DFT results

We ran RPBE//r2SCAN+rVV10 on a neutral C atom on As's site in clean GaAs(001)-β2(2×4) (surface cell area 2.55 nm²) (remark: r2SCAN+rVV10 missed its lab check; a carrier lies partly on the slab's underside; may include the trapping of the dopant's carrier) and found that its segregation energy from the seventh atomic layer to the top atomic layer (negative if favourable) is 0.55 eV, its segregation energy from the seventh atomic layer to the third atomic layer (a fourfold site) (negative if favourable) is -0.26 eV, its segregation energy from the seventh atomic layer to the third atomic layer (a threefold site next to one anion) (negative if favourable) is 0.44 eV and its segregation energy from the seventh atomic layer to the fifth atomic layer (negative if favourable) is 0.05 eV.
When a neutral Bi atom on P's site in clean (2×4)-reconstructed (001) surface of InP with mixed dimers (surface cell area 2.77 nm²) is calculated with HSE06-D3(BJ)//r2SCAN+rVV10 (remark: r2SCAN+rVV10 missed its lab check), the segregation energy from the seventh atomic layer to the top atomic layer (negative if favourable) is -1.17 eV, the segregation energy from the seventh atomic layer to the third atomic layer (negative if favourable) is -0.59 eV and the segregation energy from the seventh atomic layer to the fifth atomic layer (negative if favourable) is -0.18 eV.